{"formula": "the reaction Al(CH3)2Cl* → Al(CH3)Cl* + CH3* on Al-terminated γ-TiAl(110) precovered with 17.5 Al per nm²", "case": "1.37 nm² cell", "xc": "harmonic transition-state theory on optB88-vdW//rev-vdW-DF2", "remark": "the same calculation in rev-vdW-DF2 missed its lab check on clean surfaces' barriers; the barrier may be too high, as the path starts above the reactants' lowest state; may be too fast, as any rise to the separated fragments isn't counted", "log10 of the reaction probability per gas-surface collision at 300 °C": -0.4}
{"formula": "initially bare Co(0001), after adsorbing 4.8 Cl per nm²", "case": "reaction Cl(g) → Cl(surface), 0.63 nm² cell", "xc": "r²SCAN+rVV10", "remark": "this method missed its lab check", "mean energy of reaction for building up this coverage from zero [eV]": -3.98}
{"formula": "oxygen vacancy after H addition in the near-interface region of Al2O3 (amorphous) on In2O3(001) (bixbyite)", "case": "5.2 Å into the a-Al2O3 from interface 1", "xc": "HISS", "remark": "one site in one model; the defect moves or rebonds away from this site; a lower structure may be missing; the passivant doesn't stay bonded at the defect; includes a wider rearrangement of the stack; not checked against measurements", "E_bind referenced to a free H atom (Fermi energy at the VBM of bixbyite-phase In2O3, positive if favorable) [eV]": 6.32, "hydrogen binding energy referenced to the isolated atom (Fermi energy at the center of the bixbyite In2O3 bandgap, positive if favorable) [eV]": 4.54, "binding energy relative to an isolated H atom with the Fermi level at the conduction band minimum of bixbyite In2O3 (positive = bound) [eV]": 2.77}
{"formula": "HfZrO4", "sg": "Pc", "case": "F on O's site next to La on Zr's site, polar orthorhombic phase, Hf and Zr in alternate (001) planes, charge 0, on the O site with 2 Zr at 2.04 to 2.16 Å and 1 Hf at 2.13 Å, atom: O with 2 Hf at 2.11 to 2.23 Å, 1 Zr at 2.17 Å and 1 La at 2.39 Å, 2.4 Å from the defect", "xc": "DFT (r2SCAN)", "ground-state Bader charge of O [e]": -1.34, "Bader charge difference Δq of O (defective minus pristine crystal) [e]": 0.00}
{"formula": "bare Ru(10-10) following hydrogen adsorption, 8.7 × 10¹⁴ cm⁻² H added", "case": "reaction H(g) → H(surface), 0.92 nm² supercell", "xc": "r²SCAN+rVV10", "remark": "this method missed its lab check; its electronic state is in doubt; r2SCAN+rVV10's magnetism here may be an artefact", "mean energy of reaction for building up this coverage from zero [eV]": -2.99}
{"formula": "water-induced Sn–O bond scission in aqueous Sn(OH)3-OSn(OH)3 (a molecular model of SnO2)", "case": "+3 explicit H2O, pure H2O, hydrolysis", "xc": "PBE0-D3(BJ)/SMD//B3LYP-D4", "remark": "this method missed its lab check; the metal has fewer neighbors than in many solids, so may react far more easily than its film; the metal may hold too few waters; ωB97M-V's barriers on metals are below measured ones; forms with a further bridge, which can be much lower, were left out", "Δ‡G at 25 °C (greatest increase from the reactants or any preceding local minimum) [kJ mol⁻¹]": 44.1, "per-bond log10 TST rate (rate in s⁻¹) in water alone at T = 25 °C": 5.1}
{"formula": "Sr5Ti4O13:Ba (Ruddlesden-Popper structure, 2 Ba in place of Sr per 2 f.u.)", "case": "lowest arrangement found, stress-free, space group Cc, the ideal Ruddlesden-Popper cell's axes a ≤ b, single domain at 0 K and fixed strain", "xc": "DFT (PBEsol)", "remark": "the same calculation in r2SCAN+rVV10 missed its lab check; functionals disagree on whether it's polar; the cell is polar, so this may be a frozen ferroelectric's response", "average static dielectric constant": 214, "static κ along the a axis": 294, "zero-frequency dielectric constant for E ∥ b": 294, "static k value in the c direction": 54.8}
{"formula": "oxygen vacancy with added NH near the interface of amorphous SiO2 on monolayer MoS2", "case": "1.8 Å into the a-SiO2 from interface 1", "xc": "r²SCAN+rVV10", "remark": "one site in one model; shallow levels aren't counted", "q (stable for all EF in the 1L-MoS2 gap) [e]": 0.00}
{"formula": "amorphous In-Ga-Zn oxide (In:Ga:Zn = 1:2:1)", "case": "O atom (bonded to 1 In, 1 Ga and 1 Zn; 3.03 Å from the defect) at an O vacancy holding one H (charge +1; as H on metal; the missing O was bonded to 1 In and 2 Ga; nearest metals Ga at 1.6 Å, Ga at 2.8 Å, In at 2.8 Å, In at 2.9 Å and Zn at 3.2 Å)", "xc": "HSE06 on r²SCAN geometries", "remark": "such values missed their lab check; a learned potential made the glass", "electric quadrupole coupling constant C_Q of the O-17 nucleus [MHz]": 5.55}
{"formula": "amorphous InGaZnO4", "case": "Ga atom (with a share of the trapped electrons; neighbours O at 1.85, 1.88 and 1.95 Å; nearest metal Zn at 2.50 Å; 1.69 Å from the defect) at an O vacancy with one H 2.2 Å away (charge -1; as H on metal; the missing O was bonded to 1 Ga and 2 Zn; the metals nearest to the vacant site are Zn at 1.6 Å, Ga at 1.7 Å, Zn at 1.7 Å, Zn at 2.7 Å and Zn at 3.3 Å)", "xc": "DFT (r2SCAN)", "remark": "not checked against measurements; a learned potential made the glass; it may ionize in a larger cell; metals trap two of the electrons, and in HSE06 such forms are almost never as stable as charge +1; without the cell's charged background, about 0.2 eV higher per unit of positive charge; with the core hole its sign may differ", "initial-state chemical shift of the Ga 1s binding energy from its mean in the defect-free film [eV]": -0.35, "ΔEB(Ga 1s, initial state) with respect to the same site in the defect-free cell [eV]": -0.21}
{"formula": "the gas-phase ion-pair formation e⁻ + Sn(iPr)(NMe2)3 → Sn(iPr)(NMe2)2⁻ + NMe2⁺ (rearranged) + e⁻", "xc": "ωB97M-V//ωB97X-D3(BJ)", "remark": "not checked against measurements", "thermochemical onset at 0 K [eV]": 6.26}
{"formula": "non-crystalline Ga-Zn oxide of metal composition Ga:Zn = 1:5", "case": "O atom (neighbours Ga at 1.86 Å (which has 4 O), Zn at 1.99 Å (4 O), Zn at 1.99 Å (2 O), Zn at 2.14 Å (5 O); 3.02 Å from the defect) at an O vacancy holding one H (charge 0; as H on metal; the missing O was bonded to 2 Ga and 1 Zn; nearest metals Ga at 1.7 Å, Zn at 2.0 Å, Ga at 2.9 Å, Zn at 3.0 Å and Zn at 3.3 Å)", "xc": "LAK on r²SCAN geometries", "remark": "not checked against measurements; a learned potential made the glass; it may ionize in a larger cell; this form is never the stable one in HSE06", "isotropic ¹⁷O hyperfine constant a_iso [MHz]": -69.7, "smallest-magnitude principal value of the ¹⁷O hyperfine tensor [MHz]": -63.0, "¹⁷O hyperfine tensor eigenvalue of second-largest magnitude [MHz]": -63.2, "principal ¹⁷O hyperfine coupling constant of largest magnitude [MHz]": -82.9}
{"formula": "initially bare tetragonal SrTiO3(001), SrO-ended, after adsorbing 2.5 HBr per nm²", "case": "removal of one surface atom as SrBr2(g), 1.21 nm² cell", "xc": "rev-vdW-DF2//r²SCAN+rVV10", "remark": "not checked against measurements; an upper bound", "ΔE_removal at the most favorable site found, with any ligands drawn from the surface [eV]": 4.14}
{"formula": "amorphous Ga-Zn oxide (Ga:Zn = 1:2)", "case": "Ga atom (bonded to 4 O at 1.86 to 1.87 Å), defect-free, quenched sample 3", "xc": "DFT (r2SCAN)", "remark": "such values missed their lab check; a learned potential made the glass; the sign means little, as η is near 1", "⁷¹Ga quadrupolar coupling constant C_Q [MHz]": 10.4, "quadrupolar asymmetry": 0.99}
{"formula": "bixbyite In2O3", "sg": "Ia-3, cubic", "case": "complex formed by Ga substituting for In and Ga substituting for In, defect charge +1, S = 1/2, In positions (6 × O, d_avg = 2.18 Å) and (6 × O, d_avg = 2.19 Å), ~C1 point symmetry", "xc": "r²SCAN on HSE06 geometries", "total net spin on gallium atoms [electrons]": -0.01, "total net spin on indium atoms [electrons]": -0.02, "total net spin on oxygen atoms [electrons]": 1.03}
{"formula": "amorphous In-Ga-Zn oxide (In:Ga:Zn = 1:3:6)", "case": "O atom (bonded to 1 In and 3 Zn; 3.34 Å from the defect) at an O vacancy (charge 0; the missing O was bonded to 1 Ga and 3 Zn; nearest metals Ga at 1.4 Å, Zn at 1.7 Å, Zn at 1.8 Å, Zn at 2.5 Å and Zn at 3.5 Å)", "xc": "DFT (r2SCAN)", "remark": "not checked against measurements; a learned potential made the glass; with the core hole its sign may differ", "initial-state chemical shift of the O 1s binding energy from its mean in the defect-free film [eV]": -0.22, "ΔEB(O 1s, initial state) with respect to the same site in the defect-free cell [eV]": 0.07}
{"formula": "amorphous In-Zn oxide (In:Zn = 1:3)", "case": "Zn atom (bonded to 4 O at 1.93 to 2.10 Å), defect-free, quenched sample 7", "xc": "DFT (r2SCAN)", "remark": "such values missed their lab check; a learned potential made the glass", "zinc-67 quadrupolar coupling C_Q [MHz]": -22.6, "quadrupolar asymmetry": 0.75}
{"formula": "HF attack on a Zr(OH)F2-OZr(OH)3 cluster representing ZrO2 with Zr–O bond rupture in aqueous medium", "case": "3 added explicit waters, c(etchant) = 1 mol/L, via initial addition of the new group to the metal", "xc": "ωB97M-V/SMD//B3LYP-D4", "remark": "this method missed its lab check; the metal has fewer neighbors than in many solids, so may react far more easily than its film; the metal may hold too few waters; ωB97M-V's barriers on metals are below measured ones; forms with a further bridge, which can be much lower, were left out", "Δ‡G at 25 °C (greatest increase from the reactants or any preceding local minimum) [kJ mol⁻¹]": 53.4, "log10 k (Eyring, per bond, k in s⁻¹, 25 °C, 1 M etchant)": 3.4}
{"formula": "non-crystalline In-Ga oxide of metal composition In:Ga = 3:1", "case": "O atom (bonded to 3 In and 1 Ga; 2.98 Å from the defect) at an O vacancy (charge 0; the missing O was bonded to 2 In and 2 Ga; nearest metals Ga at 1.5 Å, Ga at 1.7 Å, In at 2.5 Å, In at 2.7 Å and In at 3.6 Å)", "xc": "DFT (r2SCAN)", "remark": "not checked against measurements; a learned potential made the glass; with the core hole its sign may differ", "initial-state chemical shift of the O 1s binding energy from its mean in the defect-free film [eV]": -0.04, "ΔEB(O 1s, initial state) with respect to the same site in the defect-free cell [eV]": -0.07}
{"formula": "zinc-blende GaAs", "sg": "F-43m, cubic", "case": "interstitial W atom, charge +2, spin 1, about C3v symmetry, nucleus: As with 4 Ga at 2.50 to 2.53 Å and 1 W at 2.78 Å, 2.78 Å from the atom with the most spin, mean of 3 alike", "xc": "PBEsol on HSE06 geometries", "remark": "the isotropic part lacks core polarization; in a test radical the isotropic part was over 25% off the all-electron value", "isotropic part of the ⁷⁵As hyperfine interaction [MHz]": 0.55, "⁷⁵As dipolar hyperfine coupling A_dip (A∥ = A_iso + 2A_dip) [MHz]": 16.8}
{"formula": "oxygen vacancy near the interface of silicon (001) with Si2N2O", "case": "1.8 Å into the a-Si2N2O layer from interface 2, bonded to 2 Si, EF at EV(Si), reference: O2 molecules", "xc": "HISS", "remark": "one site in one model; the defect moves or rebonds away from this site; its rebonding leaves an atom further out short of a bond; not checked against measurements", "ΔEf, charge state +1 [eV]": 4.39}
{"formula": "GaN (wurtzite), Zn content 25% and Sn content 25% of cation sites", "case": "fully relaxed, single Ga24Zn12Sn12N48 SQS", "xc": "DFT (r2SCAN)", "remark": "not checked against measurements; the gap is narrow, which makes responses unsure", "square of the thickness-mode electromechanical coupling factor kt [%]": 2.3}
{"formula": "monoclinic HfO2", "sg": "P21/c", "case": "Sc on Hf's site next to Ti on Hf's site, charge -1, atom: O with 1 Ti at 1.83 Å, 1 Sc at 2.15 Å and 1 Hf at 2.16 Å, 1.8 Å from the defect", "xc": "HSE06 ΔSCF on r²SCAN geometries", "remark": "such values missed their lab check", "oxygen 1s core-electron binding energy minus its value at the same site in the defect-free lattice [eV]": -0.23, "ΔEB(O 1s) relative to the perfect-crystal O site average [eV]": -0.49}
{"formula": "monolayer CuScP2Se6 with a CuInP2S6-type structure", "case": "with no polar displacement, on its own relaxed lattice", "xc": "r²SCAN+rVV10", "remark": "not checked against measurements", "energy difference ΔE vs. the polar structure [meV per 10-atom cell]": 43.38}
{"formula": "Ta2N", "sg": "P-31m, trigonal", "case": "bound Br–vacancy pair, with the vacancy on the N site,, minimum-energy N position, Br coordination: 6 Ta + 3 N", "xc": "DFT (r2SCAN)", "minimum Br-Ta distance [Å]": 2.43, "minimum Br-N distance [Å]": 3.11, "off-centre distance of bromine from the closest ideal nitrogen site (vacated) [Å]": 0.00}
{"formula": "substitutional H on an O site in amorphous indium antimony oxide (In/Sb = 5/1)", "xc": "HSE06 (relaxed in HSE06)", "remark": "a learned potential made the glass; not checked against measurements; in r2SCAN it would probably ionise first at some sites", "σ(Em,min) over sites, metal-bound H → OH, q = +1 [eV]": 0.57, "spread (1σ) over sites in the smallest single-hop diffusion barrier of H among the cations, charge state +1 [eV]": 0.61}
{"formula": "diamond-cubic Ge", "sg": "Fd-3m", "case": "Ga on Ge's site next to a vacancy of Ge, at the measured lattice, charge -1, atom: Ge with 1 Ga at 2.42 Å and 3 Ge at 2.44 to 2.47 Å, 2.4 Å from the defect", "xc": "HSE06 ΔSCF on r²SCAN geometries", "remark": "such values missed their lab check; the ground state's spin is unsure; one k-point can split like atoms by about 0.3 eV", "Ge 2p core-level shift relative to the perfect crystal [eV]": -0.42}
{"formula": "cubic BAs", "sg": "F-43m, cubic", "case": "Bi substituting for B, net spin moment: 1 μB for charge +1, 0 μB for charge 0", "xc": "DD-r²SCAN", "trap level Et − Ev (1+/0) [eV]": 1.09, "donor ionization energy (1+/0) [eV]": 0.79}
{"formula": "2×1-reconstructed Si(100) slab with both atoms of every dimer singly F-terminated", "case": "C atom (bonded to 3 H and C; one of 2 alike) of intact adsorbed AlMe2(OiPr), coverage = 0.85/nm2", "xc": "HSE06 ΔSCF on r²SCAN+rVV10 geometries", "remark": "not checked against measurements; at best metastable, as a reacted form is lower", "C 1s binding energy shift relative to C bonded to 3 H and C in gas-phase AlMe2(OiPr) [eV]": 0.58}
{"formula": "subsurface interstitial H under the W(110) surface", "case": "the most weakly bound atom of an adsorbed layer of 10.5 H atoms/nm² (6 per cell), with the others left on the surface, most stable site up to 2.15 Å deep", "xc": "RPBE on rescaled rev-vdW-DF2 geometries", "remark": "the same calculation in rev-vdW-DF2 missed its lab check on pure metals", "energy referenced to hydrogen adsorbed on the surface [eV]": 1.32}
{"formula": "clean InSb(110) surface", "case": "reaction GaCl3(g) → GaCl2* + Cl* (dissociative adsorption; GaCl2 goes to the Sb atom and Cl to the In atom) at two bonded surface atoms (bare In and bare Sb), 1.80 nm² supercell", "xc": "r²SCAN+rVV10", "R(Ga-Sb) in the transition-state geometry, new bond [Å]": 2.55, "R(Cl-In) in the transition-state geometry, new bond [Å]": 2.45, "transition-state interatomic distance of the Ga–Cl bond broken in the reaction [Å]": 3.33, "lower bound on the TS imaginary frequency [cm⁻¹]": 61}
{"formula": "bulk crystalline YF3", "sg": "Pnma", "case": "etch reaction YF3(s) + 2 PMe3(g) → YF3(PMe3)2(g)", "xc": "HSE06-D3(BJ)//r²SCAN+rVV10", "remark": "only r2SCAN+rVV10 has a lab check's verdict", "ΔE_rxn per atom removed (overall reaction) [eV]": 2.38}